Crystal, Symmetry, Case, Method, A(¹³C) principal value (smallest in magnitude) [MHz], Intermediate-magnitude principal value of the ¹³C hyperfine tensor [MHz], Largest-magnitude principal value of the ¹³C hyperfine tensor [MHz], Part of the ¹³C hyperfine constant a_iso due to core-electron spin polarization [MHz]
cubic diamond (carbon), -, "sulfur–aluminum complex (S_{C}–Al_{C}), charge 0, spin 1/2, about Cs symmetry, nucleus: C with 4 C at 1.51 to 1.58 Å, 2.43 Å from the atom with the most spin, mean of 2 alike", hybrid DFT (HSE06), 23.4, 25.0, 26.5, 0.86
4H-silicon carbide, "P6_3mc, No. 186", "germanium–boron complex (Ge_{Si}–B_{C}), 4H polytype, charge 0, spin 1/2, on the hexagonal site of Si and the quasi-cubic site of C, about C1 symmetry, nucleus: C with 4 Si at 1.89 to 1.90 Å, 3.04 Å from the atom with the most spin", hybrid DFT (HSE06), 6.76, 6.93, 42.0, -13.2
c-boron nitride, -, "vacancy–carbon complex (Va_{B}–C_{N}), charge -1, spin 1/2, about Cs symmetry, nucleus: C with 3 B at 1.56 Å, part of the defect, 2.75 Å from the atom with the most spin", hybrid DFT (HSE06), 5.08, 8.27, -11.0, 1.68